alpha-alumina, native aluminum interstitial (Al<sub>i</sub>), charge 0, spin 1/2, about C3 symmetry, nucleus: Al with 3 O at 1.81 Å, part of the defect and with the most spin; DD-PBE0 on HSE06 geometries (remark: the state is in doubt; the isotropic part lacks core polarization); isotropic hyperfine parameter a for ²⁷Al 710 MHz; ²⁷Al anisotropic hyperfine constant b (A∥ = a + 2b) 37.4 MHz